intermetallic MnAg₈ (I4/mmm, No. 139) by DFT-LDA (remark: not the ground state; doubtful: it includes the strain energy of another functional's geometry) => ΔEf 0.2 eV per atom
zirconium germanide (Zr₂Ge) (P4/nmm, No. 129) by DFT-LDA => ΔEf -0.8 eV per atom
Al₈AsP₇ (R3m, No. 160) by DFT-LDA (remark: doubtful: it includes the strain energy of another functional's geometry) => ΔEf -0.6 eV per atom
iridium palladium silicide (Ir₂PdSi₂) (P4/mbm, No. 127) by r²SCAN => ΔEf -0.6 eV per atom
PdIn2 (P4/nmm) by DFT-LDA (remark: doubtful: it includes the strain energy of another functional's geometry) => ΔEf -0.3 eV per atom
Mg2BeHgZn2S6 (C2) by DFT-LDA (remark: doubtful: it includes the strain energy of another functional's geometry) => ΔEf -1.0 eV per atom
PSbSc₂ (P6₃/mmc, No. 194) by GGA-PBEsol => ΔEf -1.3 eV per atom
magnesium zinc nitride (Mg₆Zn₂N) (P4/mmm, No. 123) by SevenNet-0 (machine-learned potential) => ΔEf -0.2 eV per atom
Sr2AuAs (Fm-3m) by PBEsol+D3 => ΔEf -1.0 eV per atom
strontium aluminum gallium sulfide (Sr₂Al₃Ga₅S₁₄) (P1, No. 1) by SevenNet-l3i5 (machine-learned potential) => ΔEf -1.1 eV per atom
intermetallic HfPd₂Ag (P4/mmm, No. 123) by PET-OMat-S (machine-learned potential) => ΔEf -0.4 eV per atom
intermetallic LaAgMgCd₄ (P4/mmm, No. 123) by HSE => ΔEf -0.2 eV per atom
I₂PbS₂Sn₂ (C2/m, No. 12) by HSE => ΔEf -0.5 eV per atom
intermetallic HfRhCuZn (I-4m2, No. 119) by r²SCAN => ΔEf -0.5 eV per atom
hafnium lead germanide (Hf₄PbGe) (I422, No. 97) by HSE => ΔEf -0.4 eV per atom
barium platinum telluride (BaPtTe) (P6₃/mmc, No. 194) by r²SCAN => ΔEf -1.3 eV per atom
zirconium tantalum silicide (Zr₂TaSi₆) (C222, No. 21) by PET-OMat-S (machine-learned potential) => ΔEf -0.5 eV per atom
L21 AlCo₂Ta by HSE => ΔEf -0.6 eV per atom
lanthanum zirconium scandium germanide (La₂ZrScGe₂) (Immm, No. 71) by PET-OMat-S (machine-learned potential) => ΔEf -0.7 eV per atom
intermetallic MgRuIrGa (F-43m, No. 216) by r²SCAN => ΔEf -0.3 eV per atom
Ti2PdAg (Fm-3m) by optB86b-vdW (remark: doubtful: it includes the strain energy of another functional's geometry) => ΔEf -0.1 eV per atom
copper zinc indium selenide (Cu₂ZnIn₂Se₅) (Cm, No. 8) by MACE-MPA-0 (machine-learned potential) => ΔEf -0.5 eV per atom
yttrium lutetium boride (YLuB₂) (P-1, No. 2) by r²SCAN+D3(BJ) => ΔEf -0.5 eV per atom
HfZr2VN4 (Pmmm) by GAM => ΔEf -0.8 eV per atom